Simulation summary

MnCr2VO8 (Cmmm); r2SCAN+U; average interband ε₂ between 800 and 2500 nm 4.7
LiMn3Se2S4 (P-3m1); r2SCAN+rVV10; average interband ε₂ between 800 and 2500 nm 14
RbEuS2 (R-3m); r2SCAN+rVV10; average interband ε₂ between 800 and 2500 nm 2.3
Ba4MnPa3O12 (Im-3m); r2SCAN; average interband ε₂ between 800 and 2500 nm 0.09